Computed values

A C atom (bonded to 3 H and N; one of 6 alike) of intact adsorbed ZrCp(NMe2)3 on dried amorphous SiO2, with strained, exposed Si and 1.4 free OH per nm² (coverage 0.69 per nm²) was studied in r²SCAN on r²SCAN+rVV10 geometries (remark: one small patch, and a learned potential made the glass; the surface is metastable, as it has a lower form; partly dissociated, with a bond stretched by over 18%; at best metastable, as a reacted form is lower), where its Bader effective charge of carbon in the ground state equals 0.33 e, its Bader charge of C with the core hole (hole charge included) equals -0.77 e, its number of electrons gained by the adsorbate on core-hole formation from Bader analysis, which overestimates the charge transfer equals 0.10 and its spread of the C 1s initial-state shifts across like atoms (highest minus lowest) equals 0.59 eV.

A C atom (bonded to O and 2 C, and to Ta of the surface; one of 2 alike) of intact adsorbed hexafluoroacetylacetone (enol) on Ta(110) (clean surface) (0.81 nm⁻² coverage) was studied in r²SCAN on r²SCAN+rVV10 geometries, where its Bader effective charge of carbon in the ground state equals 0.14 e, its Bader charge of C with the core hole (hole charge included) equals -0.62 e and its number of electrons gained by the adsorbate on core-hole formation from Bader analysis, which overestimates the charge transfer equals 0.73.

Within r²SCAN on r²SCAN+rVV10 geometries, a C atom (in C2H5O; bonded to 3 H and C) of reacted EtOH (split into C2H5O (on Ti) and H (on Ti)) on Ti(0001) (clean surface) (0.84 nm⁻² coverage) (remark: other products may be lower) is found to have a Bader effective charge of carbon in the ground state of -0.03 e, a Bader charge of C with the core hole (hole charge included) of -1.16 e and a number of electrons gained by the adsorbate on core-hole formation from Bader analysis, which overestimates the charge transfer of 0.35.

Within r²SCAN on r²SCAN+rVV10 geometries, a C atom (bonded to 3 H and C; one of 2 alike) of intact adsorbed iPrOH on bare Pd(111) (coverage 0.95 per nm²) is found to have a Bader effective charge of carbon in the ground state of 0.00 e, a Bader charge of C with the core hole (hole charge included) of -1.11 e, a number of electrons gained by the adsorbate on core-hole formation from Bader analysis, which overestimates the charge transfer of 0.31 and a spread of the C 1s initial-state shifts across like atoms (highest minus lowest) of 0.10 eV.

A C atom (bonded to 2 F and 2 C; one of 4 alike) of intact adsorbed octafluorocyclobutane on hydroxylated monoclinic ZrO$_2$($\bar{1}$11) surface (4.5 bridging OH/nm²) (0.75 nm⁻² coverage) was studied in r²SCAN on r²SCAN+rVV10 geometries, where its Bader effective charge of carbon in the ground state equals 1.31 e, its Bader charge of C with the core hole (hole charge included) equals 0.41 e, its number of electrons gained by the adsorbate on core-hole formation from Bader analysis, which overestimates the charge transfer equals 0.06 and its spread of the C 1s initial-state shifts across like atoms (highest minus lowest) equals 0.20 eV.

Within r²SCAN on r²SCAN+rVV10 geometries, a C atom (in C2H6In; bonded to 3 H and In; one of 2 alike) of the adsorbed product of the step N-H* + InMe3 → N-InMe2* + CH4 on fully NH-covered TiN(111), with NH on the N sites that continue the bulk lattice (1.08 nm⁻² coverage) (remark: an idealized termination; the product may have lower forms; the hole is probably overscreened in this small cell) is found to have a Bader charge of C with the core hole (hole charge included) of -1.24 e and a number of electrons gained by the adsorbate on core-hole formation from Bader analysis, which overestimates the charge transfer of 0.52.

A defect pair of a Ti-on-Si substitution and a Sc-on-Si substitution (TiSi–ScSi) in 4H-CSi (4H polytype, charge -1, on the Si site with 4 C at 1.88 to 1.89 Å, atom: C with 2 Si at 1.81 to 1.82 Å, 1 Ti at 1.92 Å and 1 Sc at 2.10 Å, 1.9 Å from the defect) was studied in r²SCAN, where its ground-state partial charge on carbon from Bader analysis equals -2.33 e and its Δq$_{Bader}$(C) relative to the pristine bulk equals 0.40 e.

A C atom (bonded to 3 H and C; C-C 1.47 Å) of intact adsorbed acetylacetone (enol) on AlN(0001), with three F for every four top Al atoms (coverage 1.00 per nm²) was studied in r²SCAN on r²SCAN+rVV10 geometries (remark: the slab has an unscreened polarization field; a bond of the surface opens), where its Bader effective charge of carbon in the ground state equals -0.07 e, its Bader charge of C with the core hole (hole charge included) equals -1.16 e and its number of electrons gained by the adsorbate on core-hole formation from Bader analysis, which overestimates the charge transfer equals 0.10.